{"formula": "ZnPbP2", "sg": "I-42d", "xc": "LDA", "lowest optical phonon at the zone centre (negative if imaginary) [cm⁻¹]": 64.77}
{"formula": "LiNbPtZn", "sg": "F4̄3m", "xc": "LC-ωPBE", "lowest optical phonon at the zone centre (negative if imaginary) [cm⁻¹]": 203.3}